Calculated properties

r2SCAN+rVV10 with HSE06 band edges gives a Ga(111) [Cmce] contact to GeTe(110) [Fm$\bar{3}$m] (remark: this method failed a lab check: a barrier's change between two metals on one substrate) a Schottky barrier to the conduction band of 0.287 eV and a Schottky barrier to the valence band of -0.00575 eV. r2SCAN+rVV10 with HSE06 band edges predicts that Fm-3m ZrN(100) on Pnma AlO2H(100) (remark: this method failed a lab check: a barrier's change between two metals on one substrate) has a Schottky barrier to the conduction band of 1.98 eV and a Schottky barrier to the valence band of 5.87 eV. r2SCAN+rVV10 with HSE06 band edges gives I41/amd YSi2(001) on Fm-3m CaF2(110), fit 2 (remark: this method failed a lab check: a barrier's change between two metals on one substrate) a Schottky barrier to the conduction band of 3.76 eV and a Schottky barrier to the valence band of 5.73 eV. r2SCAN+rVV10 with HSE06 band edges predicts that a TbMg(100) [Pm$\bar{3}$m] contact to IrP$_3$(100) [Im$\bar{3}$] (remark: this method failed a lab check: a barrier's change between two metals on one substrate; 4f levels left out) has a Schottky barrier to the conduction band of 1.15 eV and a Schottky barrier to the valence band of -0.456 eV. r2SCAN+rVV10 with HSE06 band edges predicts that an IrO$_2$(100) [P4$_2$/mnm] contact to AlP(110) [F$\bar{4}$3m] (remark: this method failed a lab check: a barrier's change between two metals on one substrate) has a Schottky barrier to the conduction band of 1.39 eV and a Schottky barrier to the valence band of 0.878 eV. r2SCAN+rVV10 with HSE06 band edges predicts that a Cr$_2$AlC(0001) [P6$_3$/mmc] contact to In$_2$S$_3$(001) [I4$_1$/amd] (remark: this method failed a lab check: a barrier's change between two metals on one substrate) has a Schottky barrier to the conduction band of 0.318 eV and a Schottky barrier to the valence band of 1.61 eV. r2SCAN+rVV10 with HSE06 band edges gives a Rh(110) [Fm$\bar{3}$m] contact to InS(010) [Pnnm], lattice match 4 (remark: this method failed a lab check: a barrier's change between two metals on one substrate) a Schottky barrier to the conduction band of 1.22 eV and a Schottky barrier to the valence band of 0.667 eV. r2SCAN with HSE06 band edges gives La on ZnS(110) (remark: this method failed a lab check: a barrier's change between two contacts on one III–V crystal; this method failed a lab check: a barrier's change between two nitrides or other such compounds on Si or Ge) a Schottky barrier to the conduction band of 0.827 eV and a Schottky barrier to the valence band of 2.53 eV.